We ran r2SCAN+rVV10 on Ag3NSeO3(11-20) (space group R3c) and found that its ionization energy is 5.34 eV.

We ran r2SCAN+rVV10 on 2H-GaS and found that its shear elastic modulus is 22 GPa and its tensile modulus is 55 GPa.

When InSc2Se (space group P6_3/mmc) is calculated with isotropic Eliashberg theory in r2SCAN, the superconducting transition temperature from isotropic Eliashberg theory is 1.2 K.

When OsK4O6 (space group R-3c) is calculated with r2SCAN, the calculated bandgap is 1.86 eV.